Computed values

r²SCAN+SOC gives the (11-20) surface of NiCoGeSi3 [R3m] (3.9 Å slab) (remark: doubtful: it includes the strain energy of another functional's geometry) a surface energy σ of 1.47 J m⁻².
HSE06@PBE predicts that Cl substituting for S (6-fold site) in CsSbS2 [P21/c] (6.25% Cl) has a calculated energy separation between the highest filled and lowest empty states of 1.328 eV, a total spin moment ms of the cell of 1 Bohr magnetons and a maximum atom-resolved spin moment of 0.260 Bohr magnetons.